First-principles data

| Compound | Space group | Functional | Remark | Enthalpy of formation [eV atom⁻¹] |
|---|---|---|---|---|
| CdIn2Se2Te2 | C2 | LDA | - | -0.40 |
| W2IrCu | #65 | rSCAN | doubtful: it includes the strain energy of another functional's geometry | 0.09 |
| ScHgGaAl | #47 | r2SCAN+SOC | - | -0.44 |
| Ta2Nb3VC6 | #156 | SCAN | doubtful: it includes the strain energy of another functional's geometry | -0.61 |